{"compound": "Si dangling bond back-bonded to three O atoms near the SiO₂/Si(001) interface", "system": "3.1 Å into the amorphous SiO2 from interface 1, total charge 0, reaction: Si• + HF → Si-F + H", "method": "r2SCAN+rVV10", "remark": "one path at one site in one model; the products have a lower arrangement; not checked against measurements", "energy change from the isolated neutral dangling bond and gaseous HF to the final state [eV]": -1.32}
{"compound": "N_2O≡Si dangling bond near the Si(001)/Si₂N₂O interface", "system": "3.4 Å into the amorphous Si2N2O from interface 2, total charge 0, reaction: Si• + HF → Si-F + H", "method": "HSE", "remark": "one path at one site in one model; the released atom ends up bonded, not free; an end point may not be fully relaxed; not checked against measurements", "energy change from the isolated neutral dangling bond and gaseous HF to the final state [eV]": -0.73}
{"compound": "Ge DB with Ge_2O backbonding near the Al₂O₃/Ge(001) interface", "system": "0.9 Å into the Ge from interface 1, the upper (001) face of Ge against Al2O3, total charge 0, reaction: Ge• + HF → Ge-F + H", "method": "HSE", "remark": "one path at one site in one model; the released atom ends up bonded, not free; the products have a lower arrangement; not checked against measurements", "energy change from the isolated neutral dangling bond and gaseous HF to the final state [eV]": -0.41}